Relaxed structures from a DFT study of Si on Ga's site next to a vacancy of Ga in GaAs (F-43m)

They can include metastable forms, forms that only their symmetry keeps from distorting, and reference structures, such as a clean host or a free molecule. Many lattices were held, and may come from another functional. Learned potentials proposed many of the starting structures, and made any amorphous part.

A supercell with the defect (32 As, 30 Ga and 1 Si atoms, charge -2), relaxed in r2SCAN:
63
Lattice="0 0 -11.3358 11.3362 0 0 0 -11.3362 0" pbc="T T T"
Ga 0.002 -11.333 -11.328
Ga 8.5 -8.497 -11.318
Ga 2.817 -2.843 -11.329
As 1.417 -9.923 -9.901
As 7.07 -9.904 -9.905
As 4.243 -7.095 -9.906
As 9.934 -7.104 -9.884
As 1.448 -4.284 -9.884
As 7.088 -4.262 -9.929
As 4.245 -1.426 -9.921
As 9.923 -1.427 -9.911
Ga 2.909 -11.284 -8.457
Ga 8.507 -11.32 -8.503
Ga 8.509 -5.65 -8.486
Ga 0.02 -2.841 -8.489
Ga 5.687 -2.838 -8.502
Ga 5.569 -8.578 -8.441
Ga 0.086 -8.434 -8.418
Ga 2.76 -5.797 -8.408
As 9.93 -9.907 -7.085
As 9.956 -4.276 -7.061
As 1.43 -1.401 -7.085
As 7.081 -1.402 -7.087
As 4.073 -9.77 -6.965
As 7.033 -7.053 -7.044
As 4.29 -4.307 -7.048
As 1.613 -7.307 -6.879
Ga 5.583 -11.259 -5.781
Ga 0.089 -5.773 -5.745
Ga 8.517 -2.825 -5.707
Ga 0.051 -11.278 -5.592
Ga 8.504 -8.503 -5.64
Si 5.654 -5.68 -5.606
Ga 2.83 -2.834 -5.646
As 4.181 -7.115 -4.46
As 1.52 -9.763 -4.395
As 7.041 -9.918 -4.272
As 1.407 -4.276 -4.261
As 7.07 -4.258 -4.286
As 4.228 -1.367 -4.271
As 9.909 -1.417 -4.255
As 9.952 -7.099 -4.245
Ga 2.719 -11.264 -2.908
Ga 8.479 -11.318 -2.853
Ga 0.043 -8.598 -2.872
Ga 5.617 -8.413 -2.917
Ga 2.904 -5.693 -2.905
Ga 5.61 -2.812 -2.861
Ga 8.506 -5.706 -2.846
Ga 0.002 -2.839 -2.847
As 4.229 -9.898 -1.475
As 1.432 -7.095 -1.46
As 9.902 -9.924 -1.404
As 7.075 -7.098 -1.418
As 4.239 -4.253 -1.419
As 9.918 -4.264 -1.426
As 1.416 -1.419 -1.419
As 7.07 -1.42 -1.437
Ga 5.644 -11.31 -0.024
Ga 2.825 -8.508 -0.008
Ga 0.019 -5.691 0.001
Ga 5.65 -5.682 -0.002
Ga 8.5 -2.829 -0.014

A supercell with the defect (32 As, 30 Ga and 1 Si atoms, charge -2), relaxed in HSE06:
63
Lattice="0 0 -11.3358 11.3362 0 0 0 -11.3362 0" pbc="T T T"
Ga 0.003 -11.331 -11.329
Ga 8.501 -8.498 -11.319
Ga 2.818 -2.843 -11.329
As 1.417 -9.922 -9.9
As 7.068 -9.903 -9.904
As 4.244 -7.093 -9.906
As 9.935 -7.105 -9.885
As 1.448 -4.285 -9.883
As 7.087 -4.261 -9.928
As 4.245 -1.425 -9.92
As 9.923 -1.425 -9.911
Ga 2.91 -11.282 -8.453
Ga 8.505 -11.321 -8.501
Ga 8.507 -5.653 -8.486
Ga 0.02 -2.841 -8.49
Ga 5.685 -2.838 -8.5
Ga 5.567 -8.579 -8.437
Ga 0.089 -8.434 -8.414
Ga 2.758 -5.802 -8.403
As 9.928 -9.907 -7.084
As 9.955 -4.277 -7.064
As 1.43 -1.402 -7.085
As 7.078 -1.402 -7.086
As 4.064 -9.76 -6.956
As 7.029 -7.05 -7.042
As 4.291 -4.309 -7.046
As 1.621 -7.317 -6.868
Ga 5.58 -11.257 -5.781
Ga 0.091 -5.772 -5.746
Ga 8.515 -2.828 -5.708
Ga 0.051 -11.279 -5.593
Ga 8.503 -8.501 -5.639
Si 5.654 -5.68 -5.608
Ga 2.832 -2.836 -5.645
As 4.177 -7.12 -4.472
As 1.527 -9.757 -4.406
As 7.042 -9.919 -4.272
As 1.407 -4.275 -4.261
As 7.066 -4.263 -4.288
As 4.23 -1.367 -4.27
As 9.907 -1.418 -4.256
As 9.952 -7.096 -4.246
Ga 2.718 -11.262 -2.91
Ga 8.48 -11.319 -2.853
Ga 0.047 -8.598 -2.878
Ga 5.617 -8.411 -2.923
Ga 2.907 -5.696 -2.909
Ga 5.613 -2.814 -2.861
Ga 8.506 -5.707 -2.846
Ga 0.002 -2.837 -2.846
As 4.23 -9.896 -1.477
As 1.433 -7.095 -1.461
As 9.904 -9.923 -1.409
As 7.074 -7.098 -1.419
As 4.239 -4.254 -1.421
As 9.916 -4.263 -1.426
As 1.416 -1.417 -1.42
As 7.071 -1.421 -1.436
Ga 5.644 -11.31 -0.023
Ga 2.827 -8.507 -0.006
Ga 0.019 -5.69 0
Ga 5.651 -5.68 -0.001
Ga 8.501 -2.83 -0.01

A supercell with the defect (32 As, 30 Ga and 1 Si atoms, charge -2), relaxed in PBEsol:
63
Lattice="0 0 -11.3358 11.3362 0 0 0 -11.3362 0" pbc="T T T"
Ga 0.001 -11.334 -11.33
Ga 8.504 -8.497 -11.314
Ga 0.021 -5.694 -11.33
Ga 2.816 -2.842 -11.332
As 1.416 -9.924 -9.9
As 7.065 -9.902 -9.902
As 4.245 -7.091 -9.906
As 9.947 -7.113 -9.872
As 1.453 -4.291 -9.876
As 7.089 -4.263 -9.928
As 4.242 -1.419 -9.922
As 9.923 -1.428 -9.909
Ga 2.909 -11.279 -8.451
Ga 8.503 -11.323 -8.502
Ga 8.513 -5.653 -8.485
Ga 0.02 -2.844 -8.489
Ga 5.683 -2.837 -8.506
Ga 5.563 -8.577 -8.435
Ga 0.105 -8.439 -8.397
Ga 2.759 -5.814 -8.392
As 9.928 -9.909 -7.085
As 4.284 -4.305 -7.055
As 9.966 -4.285 -7.057
As 1.43 -1.4 -7.085
As 7.069 -1.397 -7.086
As 7.036 -7.058 -7.048
As 4.034 -9.732 -6.946
As 1.665 -7.358 -6.828
Ga 5.569 -11.243 -5.789
Ga 0.108 -5.789 -5.744
Ga 8.517 -2.826 -5.712
Ga 0.052 -11.276 -5.593
Ga 8.505 -8.503 -5.638
Si 5.652 -5.681 -5.61
Ga 2.833 -2.834 -5.645
As 4.149 -7.134 -4.493
As 1.534 -9.729 -4.433
As 7.035 -9.916 -4.274
As 1.407 -4.277 -4.262
As 7.073 -4.257 -4.283
As 4.226 -1.356 -4.274
As 9.91 -1.415 -4.257
As 9.955 -7.097 -4.244
Ga 2.708 -11.251 -2.922
Ga 8.477 -11.317 -2.855
Ga 0.048 -8.598 -2.878
Ga 5.607 -8.406 -2.927
Ga 2.906 -5.699 -2.91
Ga 5.61 -2.809 -2.866
Ga 8.506 -5.707 -2.843
Ga 11.335 -2.84 -2.846
As 4.223 -9.894 -1.482
As 1.433 -7.097 -1.461
As 9.904 -9.923 -1.408
As 7.072 -7.101 -1.419
As 4.239 -4.254 -1.424
As 9.918 -4.266 -1.421
As 1.415 -1.414 -1.428
As 7.069 -1.419 -1.437
Ga 5.641 -11.305 -0.028
Ga 2.827 -8.507 -0.004
Ga 5.652 -5.679 -0.003
Ga 8.5 -2.829 -0.011

A supercell with the defect (32 As, 30 Ga and 1 Si atoms, charge -2), relaxed in RPBE:
63
Lattice="0 0 -11.3358 11.3362 0 0 0 -11.3362 0" pbc="T T T"
Ga 0.001 -11.334 -11.33
Ga 8.503 -8.496 -11.313
Ga 0.022 -5.693 -11.331
Ga 2.816 -2.841 -11.33
As 1.415 -9.925 -9.897
As 7.061 -9.901 -9.897
As 4.245 -7.091 -9.903
As 9.949 -7.112 -9.869
As 1.457 -4.295 -9.871
As 7.089 -4.264 -9.929
As 4.248 -1.417 -9.92
As 9.923 -1.43 -9.91
Ga 8.504 -11.323 -8.503
Ga 8.51 -5.654 -8.484
Ga 0.021 -2.844 -8.489
Ga 5.683 -2.84 -8.503
Ga 2.915 -11.274 -8.447
Ga 5.554 -8.58 -8.424
Ga 0.111 -8.434 -8.391
Ga 2.756 -5.821 -8.382
As 9.928 -9.908 -7.085
As 9.968 -4.289 -7.056
As 1.432 -1.399 -7.086
As 7.069 -1.396 -7.085
As 7.029 -7.053 -7.044
As 4.29 -4.311 -7.049
As 4.015 -9.718 -6.923
As 1.681 -7.376 -6.809
Ga 5.563 -11.24 -5.794
Ga 0.112 -5.796 -5.749
Ga 8.518 -2.826 -5.711
Ga 0.064 -11.265 -5.592
Ga 8.502 -8.502 -5.637
Si 5.65 -5.683 -5.61
Ga 2.833 -2.836 -5.645
As 1.559 -9.706 -4.451
As 4.139 -7.141 -4.517
As 7.03 -9.918 -4.275
As 1.404 -4.279 -4.262
As 7.067 -4.264 -4.286
As 4.227 -1.356 -4.273
As 9.916 -1.408 -4.259
As 9.956 -7.097 -4.244
Ga 8.476 -11.316 -2.857
Ga 2.705 -11.244 -2.929
Ga 0.054 -8.603 -2.884
Ga 5.597 -8.4 -2.937
Ga 2.908 -5.706 -2.918
Ga 5.607 -2.812 -2.867
Ga 8.504 -5.708 -2.845
Ga 11.333 -2.839 -2.847
As 4.223 -9.893 -1.485
As 1.432 -7.096 -1.463
As 9.904 -9.923 -1.411
As 7.068 -7.104 -1.423
As 4.238 -4.259 -1.425
As 9.917 -4.267 -1.422
As 1.417 -1.411 -1.431
As 7.069 -1.421 -1.439
Ga 5.643 -11.303 -0.031
Ga 2.826 -8.507 -0.003
Ga 5.652 -5.68 -0.003
Ga 8.499 -2.829 -0.013
